Computed values

the gas-phase reaction SiH3Cl → SiHCl + H2; transition-state theory on CCSD(T)//PBE0-D3(BJ) with Lindemann falloff (remark: the same calculation in ωB97M-V missed its lab check on main-group rates); log10 of the rate constant in s⁻¹ (300 °C, in 100 Pa of N2) -11.5
gas-phase reaction Zn(C2H5)Br → ZnBr + C2H5; r2SCAN+rVV10//PBE0-D3(BJ) (remark: not checked against measurements); reaction enthalpy at 298 K 263.1 kJ/mol
reaction MoF* + H* → Mo* + HF* on Mo/Si-terminated tetragonal MoSi2(110); harmonic transition-state theory on optB88-vdW//rev-vdW-DF2 (remark: the same calculation in rev-vdW-DF2 missed its lab check on barriers; the saddle is only one stage's, and another may be higher; DFT didn't follow the whole path); log10 of the forward rate constant in s⁻¹ (200 °C, per site at unit coverages) -7.7; log10 of the forward rate constant in s⁻¹ (300 °C, per site at unit coverages) -4.1; log10 of the forward rate constant in s⁻¹ (400 °C, per site at unit coverages) -1.5; log10 of the backward rate constant in s⁻¹ (300 °C, per site at unit coverages) 12.2
amorphous InGaZnO4 of low density (5.53 g/cm³), O atom (of those within 4 Å) whose 1s level changes most at interstitial H (charge -1); r2SCAN ΔSCF (remark: not checked against measurements; a learned potential made the glass; some sites include a lasting rearrangement of the glass; most sites probably have a lower form); scatter (1σ) of the core-level O 1s binding-energy shift (over 31 sites) 0.32 eV
the reaction Rh(CH2CHCH2)3(g) + 1/2 [Al(N(CH3)2)3]2(g) → RhAl(s) + 3 CH3CHCH2(g) + 3 HCN(g) + 3 CH4(g); ωB97M-V with measured sublimation enthalpies and rev-vdW-DF2's formation energy of the solid (remark: this method missed its lab check); reaction enthalpy at 298 K 0.17 eV
clean copper (111) surface, reaction AlHMe2 → AlHMe* + Me* (AlHMe2 = hydridodimethylaluminium), 0.88 nm² cell, gas at 10 Pa; transition-state theory on r2SCAN+rVV10 (remark: this method missed its lab check on sticking probabilities; with estimated vibrations); log10 of the prefactor of the reaction from the adsorbed state in s⁻¹ (250 °C) 13.6; log10 of the rate constant of the reaction from the adsorbed state in s⁻¹ (250 °C) 9.2
gas-phase dipolar dissociation e⁻ + CoCl₂(C₂H₄) → CoCl₂⁻ + C₂H₄⁺ + e⁻; ωB97M-V//ωB97X-D3(BJ) (remark: not checked against measurements); thermochemical threshold energy at 0 K 8.23 eV
hcp Zn (space group P63/mmc), r2SCAN structure; r2SCAN + Boltzmann transport with a constant mean free path (remark: not checked against measurements); transverse orbital magnetoresistance Δρ/ρ (averaged over three axes, with field times mean free path at 100 T nm) 1.6 %; transverse orbital magnetoresistance Δρ/ρ (averaged over three axes, with field times mean free path at 1000 T nm) 33 %; longitudinal orbital magnetoresistance Δρ/ρ (averaged over three axes, with field times mean free path at 100 T nm) 0.38 %; longitudinal orbital magnetoresistance Δρ/ρ (averaged over three axes, with field times mean free path at 1000 T nm) 11 %
palladium boride Pd₂B (space group Pnnm), (111) top surface, current in that plane and perpendicular to [10-1], single crystal with fully diffuse surfaces; r2SCAN + a Boltzmann size-effect model (remark: not checked against measurements; its bulk resistivity comes from a calculation that missed its lab check); square-wire resistivity at 295 K (5 nm wide) 28.2 μΩ cm; square-wire resistivity at 295 K (10 nm wide) 19.3 μΩ cm; square-wire resistivity at 295 K (20 nm wide) 14.7 μΩ cm
dissociative electron ionisation of an isolated CoHF₂ molecule giving neutral CoF₂, H⁺ and 2 outgoing electrons; B2GP-PLYP-D3(BJ)//ωB97X-D3(BJ) (remark: not checked against measurements; spin-contaminated); thermochemical threshold energy at 0 K 14.47 eV
bare Cu(111) versus amorphous SiO2 with 4.1 OH per nm², initial uptake of HfCl4 after the inhibitor hexafluoroacetylacetone (enol) (100 Pa; a layer with a one-molecule gap in each cell wherever it stays), precursor at 10 Pa; transition-state theory on rev-vdW-DF2//r2SCAN+rVV10 (no better than guessing on published processes) (remark: this method missed its lab check on sticking probabilities; first steps on ideal surfaces, not a film's selectivity; one patch of a glass that a learned potential made; the limits are for a further step that takes 1 s or no time; the slab has a lower form; this approach missed its lab check on selectivity; uptake on Cu(111) is rough); lower limit of log10 of the uptake rate on Cu(111) over that on SiO2 (150 °C) -8.7; lower limit of log10 of the uptake rate on Cu(111) over that on SiO2 (250 °C) -9.8; lower limit of log10 of the uptake rate on Cu(111) over that on SiO2 (350 °C) -10.1; upper limit of log10 of the uptake rate on Cu(111) over that on SiO2 (150 °C) 0.1; upper limit of log10 of the uptake rate on Cu(111) over that on SiO2 (250 °C) 0.4; upper limit of log10 of the uptake rate on Cu(111) over that on SiO2 (350 °C) 0.9
amorphous In-Ga-Zn-O (In:Ga:Zn = 10:1:1), In atom (bonded to 5 O at 2.07 to 2.21 Å), defect-free, quenched sample 2; DFT (r2SCAN) (remark: such values missed their lab check, which had only other elements; a learned potential made the glass); quadrupole coupling C_Q of ¹¹⁵In 355 MHz; field-gradient asymmetry η 0.54
reactant complex of the gas-phase reaction Hf(CH3O)3Cp + SiH3NHSiH3 → Hf(N(SiH3)2)(CH3O)3 + CpH, singlet; second reactant: a molecular model of an imide bridge; surface modeled: silicon nitride; ωB97M-V//ωB97X-D3(BJ) (remark: not checked against measurements); enthalpy at 298 K relative to the separated reactants -34.2 kJ/mol
TaNi₂TeSe (space group Pnma), r2SCAN structure, axes b < a < c; r2SCAN + SOC (remark: without dispersion, so weakly bound layers or chains may lie too far apart); mean Fermi velocity 3.49 ×10⁵ m/s
Ru adatom on a pseudomorphic monolayer of Au on Ru(0001); r2SCAN+rVV10 (remark: the added element's arrangement is assumed); distance to the nearest Au atom (at its lowest site) 2.65 Å; height above the clean surface's outermost atom (at its lowest site) 2.14 Å; Bader charge (at its lowest site) 0.43 e; magnitude of its Hirshfeld spin moment (at its lowest site) 2.84 μB
β-gallium oxide (space group C2/m), interstitial carbon, net spin 0 μB at charge 0 and 1 μB at charge -1, in a metastable form at charge 0; DD-r2SCAN (remark: a lower electronic state was found; from an extrapolated curve; such values missed their lab check); relaxation energy (charge -1, from the geometry of charge 0) 5.01 eV
MoO₂F adsorbed on the Mo(110) surface precovered with 16.9 × 10^14 Si atoms/cm², 1.12 nm² cell; rev-vdW-DF2 (remark: the surface itself rearranges; the layer rearranges into a higher form than its reference, and a lower one may exist; an adsorbed state may be short-lived); net Bader charge on the adsorbate -2.71 e; work function change on adsorption 0.20 eV; highest harmonic wavenumber of the adsorbate 614 cm-1
removal of one sulfur atom from an isolated HfS₂ molecule to leave HfS; CCSD(T)//ωB97X-D3(BJ) (remark: not checked against measurements); bond dissociation energy at 0 K 4.41 eV
Si(100)-(2×1), with one H on each dimer atom, etch step (*Si)2(*SiH)SiH + H(g) → (*Si)(*SiH)SiH2 + *Si (H• breaking the Si-Si back bond; doped with P; P in place of a subsurface Si, two bonds from the site), 1.18 nm² cell; r2SCAN+rVV10 (remark: for very heavy doping, and the dopant's effect is uncertain by about 0.1 eV); length of the new Si-H bond in the product 1.52 Å
gaseous AlC2H8N in the saturated vapor over solid Al3(NMe2)3H6, molecular crystal, space group P21/c, 4 formula units per primitive cell; rev-vdW-DF2 (remark: this method missed its lab check on differences between like compounds; melting and decomposition are ignored; this method overstates metal-organics' vapor pressures, on average over tenfold; this functional's sublimation energies depend on the pseudopotentials); mole fraction (at the temperature where the vapor pressure is 1 Torr) 1.5e-06
Be + Sb system (two neutral atoms in free space), lowest electronic state found, relative to the separate atoms; scalar-relativistic MP2 (remark: not checked against measurements); interaction energy (0.9 Å apart) 66.69 eV; interaction energy (1 Å apart) 44.19 eV; interaction energy (1.1 Å apart) 30.05 eV; interaction energy (1.2 Å apart) 20.70 eV; interaction energy (1.3 Å apart) 14.27 eV; interaction energy (1.4 Å apart) 9.737 eV
reactant complex of the gas-phase oxidative addition RhCp + CH3CH2I → Rh(C2H5)CpI, triplet; r2SCAN-D4//ωB97X-D3(BJ) (remark: not checked against measurements); enthalpy at 298 K relative to the separated reactants -116.2 kJ/mol
loss of one Cl atom from adsorbed TaCl₅ to the surface, forming TaCl₄* and Cl*, on Al-terminated Al₃Ta(110); harmonic transition-state theory on rev-vdW-DF2 (remark: this method missed its lab check on barriers; the program warned about an electronic state); log10 of the forward rate constant in s⁻¹ (200 °C) 9.7; log10 of the forward rate constant in s⁻¹ (300 °C) 10.3; log10 of the forward rate constant in s⁻¹ (400 °C) 10.6; log10 of the backward rate constant in s⁻¹ (300 °C, per site at unit coverages) 1.5; log10 of the reaction probability per collision from the gas (300 °C) 0.0
amorphous In-Ga-Zn-O (In:Ga:Zn = 3:1:2), Zn atom (bonded to 4 O; 2.70 Å from the defect) at interstitial H (charge -1; as a hydroxyl; nearest metals In at 2.4 Å, In at 2.5 Å, Ga at 2.6 Å, Zn at 2.7 Å and Zn at 2.8 Å); LAK on r2SCAN geometries (remark: such values missed their lab check; a learned potential made the glass; metals trap two of the electrons, and in HSE06 such forms are almost never as stable as charge +1; the sign means little, as η is near 1); quadrupole coupling C_Q of ⁶⁷Zn 19.7 MHz
Si₀.₅Ge₀.₅(100)-(2×1):H surface (one H on each dimer atom) with 6.5 O per nm² then adsorbed, 1.23 nm² cell; r2SCAN+rVV10 (remark: a rebuilt layer, which a real surface needn't reach; one random arrangement of the alloy); mean Bader charge (added O bonded to 2 Si) -1.69 e; mean O-Si bond length (added O bonded to 2 Si) 1.633 Å
MoOCl₄ adsorbate on the clean (111) surface of iridium, coverage 0.98 per nm², intact; rev-vdW-DF2 (remark: the same calculation in r2SCAN+rVV10 missed its lab check; partly dissociated, with a bond stretched by over 18%; at best metastable, as a reacted form is lower in r2SCAN+rVV10); adsorption energy (negative if bound) -2.90 eV
Ge + Kr system (two neutral atoms in free space), lowest electronic state found, relative to the separate atoms; scalar-relativistic CCSD(T) (remark: not checked against measurements); interaction energy (2.4 Å apart) 0.631 eV; interaction energy (2.6 Å apart) 0.240 eV; interaction energy (2.8 Å apart) 0.059 eV
hydroxylated (1̄11) surface of monoclinic HfO₂ with 2.3 terminal and 2.3 bridging OH groups per nm², C atom (in C2H7N, which has no bond to the surface; bonded to 3 H and N; one of 2 alike) of reacted Zr(NMe2)4 (split into C6H18N3Zr (on Hf and O) and C2H7N (with H from the slab, with no bond to the surface)), coverage 0.76 per nm²; r2SCAN ΔSCF on r2SCAN+rVV10 geometries (remark: its lab check passed, but had no case like this; other products may be lower); core-level C 1s binding energy (from the vacuum level of the adsorbate-free surface, calibrated to one measured line) 290.76 eV
Cl_O in amorphous In-Ga-Zn-O (In:Ga:Zn = 1:2:1), at an O site originally bonded to Ga at 1.95 Å, Ga at 1.98 Å, Zn at 2.03 Å, In at 2.16 Å; DFT (r2SCAN) (remark: a learned potential made the glass; not checked against measurements; one site in one model; in a larger cell the conduction band may take its electrons); transition level below conduction band (+1/-1) -0.70 eV
free-standing (100) slab of polar orthorhombic (Pca21) Hf₀.₅Zr₀.₅O₂ with 6 cation layers, polar axis c, Hf and Zr in alternate planes, at -1.5% biaxial strain, bare; r2SCAN+rVV10 (remark: this method missed its lab check); change from the bulk in the spacing between cation layers 1 and 2 (counted from the polarization's positive face) 1.3 %; change from the bulk in the spacing between cation layers 2 and 3 (counted from the polarization's positive face) 0.8 %; change from the bulk in the spacing between cation layers 3 and 4 (counted from the polarization's positive face) 0.5 %; change from the bulk in the spacing between cation layers 4 and 5 (counted from the polarization's positive face) 0.8 %; change from the bulk in the spacing between cation layers 5 and 6 (counted from the polarization's positive face) 1.7 %
α-cristobalite SiO2(101) with 4.9 single silanols per nm², etch step (*O)3SiBr + H2O(g) → (*O)2SiBr(OH) + *OH (H2O breaking the Si-O back bond), 1.63 nm² cell; r2SCAN+rVV10; highest occupied level of the slab (before the step, relative to vacuum) -7.97 eV; lowest unoccupied level of the slab (before the step, relative to vacuum) -1.59 eV; change in the cell's outward dipole (with the products adsorbed, from the surface before the step) 0.31 e Å
one Nb adatom on Stone-Wales-defective free-standing graphene, at the transition state for passing through; r2SCAN+rVV10; distance from the sheet's mid-plane 0.47 Å; Bader charge of Nb 1.81 e; shortest Nb-C distance 1.98 Å; deformation energy of the sheet 10.38 eV